1. Cu7Be6 [P4/m]: r2SCAN meta-GGA density ρ 6.56 g/cm^3, signed distance to the hull of all other phases (positive above) 9 meV atom⁻¹, energy of cohesion 3.95 eV per atom, density of states at the Fermi energy 0.25 per eV per atom
2. Y3GaN [Pm-3m]: r2SCAN meta-GGA density ρ 5.48 g/cm^3, signed distance to the hull of all other phases (positive above) -15 meV atom⁻¹, energy of cohesion 5.12 eV per atom, density of states at the Fermi energy 0.37 per eV per atom
3. CdI [P-3m1]: r²SCAN+rVV10 density ρ 5.36 g/cm^3, signed distance to the hull of all other phases (positive above) 57 meV atom⁻¹, energy of cohesion 1.87 eV per atom
4. zirconium nitride [P63/mmc]: DFT (PBEsol) density ρ 7.41 g/cm^3, signed distance to the hull of all other phases (positive above) -100 meV atom⁻¹, density of states at the Fermi energy 0.13 per eV per atom [observed: ZrN (fcc, Fm-3m): density 7.32 g/cm³]